First-principles data

Task: estimate the r2SCAN result for 4H-SiC (P63mc) with Mn on 6.25% of the Si sites (3.0×10²¹ cm⁻³) (periodic array of neutral dopants, site beside 4 C (quasi-cubic), at the undoped r2SCAN lattice, site symmetry 3m, no spin-orbit coupling) (remark: not checked against measurements; another form is close in energy, and other methods may prefer it).
Answer: calculated mean energy of the 2nd-lowest spin-majority impurity band within the band gap above the VB edge 1.69 eV, calculated lowest energy of the second-lowest majority-spin impurity band in the forbidden gap, measured from the valence-band maximum 1.19 eV, calculated second-lowest majority-spin in-gap impurity band, top above E_VBM 2.14 eV, occupation of the second-lowest majority-spin in-gap impurity band 6 %, share on Mn of the second-lowest majority-spin impurity band in the gap 49 % and contribution from atoms neighbouring the Mn impurity to the second-lowest-lying majority-spin defect band in the gap 30 %

Q: What does r2SCAN give for 4H-SiC (P63mc) with Mn on 6.25% of the C sites (3.0×10²¹ cm⁻³) (periodic array of neutral dopants, site beside 4 Si (hexagonal), at the undoped r2SCAN lattice, site symmetry m, no spin-orbit coupling) (remark: not checked against measurements; another form is close in energy, and other methods may prefer it)?
A: The calculated mean energy of the 2nd-lowest spin-majority impurity band within the band gap above the VB edge is 1.07 eV, the calculated lowest energy of the second-lowest majority-spin impurity band in the forbidden gap, measured from the valence-band maximum is 0.69 eV, the calculated second-lowest majority-spin in-gap impurity band, top above E_VBM is 1.34 eV, the occupation of the second-lowest majority-spin in-gap impurity band is 100 %, the share on Mn of the second-lowest majority-spin impurity band in the gap is 79 % and the contribution from atoms neighbouring the Mn impurity to the second-lowest-lying majority-spin defect band in the gap is 6 %.

Task: estimate the LAK on r2SCAN geometries result for 3C-SiC (F-43m) with Tl on 3.12% of the C sites (1.5×10²¹ cm⁻³) (periodic array of neutral dopants, at the undoped r2SCAN lattice, no spin-orbit coupling) (remark: not checked against measurements).
Answer: calculated mean energy of the 2nd-lowest spin-majority impurity band within the band gap above the VB edge 1.77 eV, calculated lowest energy of the second-lowest majority-spin impurity band in the forbidden gap, measured from the valence-band maximum 1.64 eV, calculated second-lowest majority-spin in-gap impurity band, top above E_VBM 1.99 eV, occupation of the second-lowest majority-spin in-gap impurity band 100 %, share on Tl of the second-lowest majority-spin impurity band in the gap 31 % and contribution from atoms neighbouring the Tl impurity to the second-lowest-lying majority-spin defect band in the gap 25 %